First-principles data

With LDA, we obtain for GeSiCSn [R3m] a density of states within about 0.2 eV of the Fermi level of 0.375 states/eV per atom and a mean Fermi velocity of 8.412 10⁵ m/s.

Calculations on Ru2NiAl3 [Cmmm] (+1.5% biaxial strain in the (001) plane, other dimensions held) with PBEsol (remark: doubtful: the average over energy may be far from the value at the Fermi level itself, and can even change the other way) yield a density of states within about 0.2 eV of the Fermi level of 0.280 states/eV per atom.